{"formula": "amorphous Si3N4 with 4.3 NH2 and 4.3 NH per nm²", "case": "Si atom (in a molecule with no bond to the surface; bonded to 2 N and 2 C) of intact adsorbed SiMe2(NMe2)2, coverage 0.86 per nm²", "xc": "r2SCAN ΔSCF on r2SCAN+rVV10 geometries", "remark": "not checked against measurements; one small patch, and a learned potential made the glass; the surface is metastable, as it has a lower form", "core-level Si 2p3/2 binding-energy shift (relative to Si bonded to 2 N and 2 C in gaseous SiMe2(NMe2)2) [eV]": -0.57, "initial-state part of the Si 2p3/2 shift (relative to Si bonded to 2 N and 2 C in gaseous SiMe2(NMe2)2) [eV]": 0.26, "final-state (screening) part of the Si 2p3/2 shift (relative to Si bonded to 2 N and 2 C in gaseous SiMe2(NMe2)2) [eV]": -0.83}
{"formula": "a-HfO2 with F coverage of 6.7 nm⁻²", "case": "Mo atom (bonded to 6 F, and to O of the surface) of intact adsorbed MoF6, adsorbate coverage of 0.84 per nm²", "xc": "PBEsol ΔSCF on r2SCAN+rVV10 geometries", "remark": "not checked against measurements; one small patch, and a learned potential made the glass; the surface is metastable, as it has a lower form; a bond of the surface opens; less sure, as electrons probably drifted into a level that the hole pulls down; less sure for a transition metal in a compound", "core-level Mo 3d5/2 binding-energy shift (relative to Mo bonded to 6 F in gaseous MoF6) [eV]": -3.37}